- rhombohedral Al2Li3 in R-3m, #166: PET-OMAD-S (machine-learned potential) formation energy -0.2 eV atom⁻¹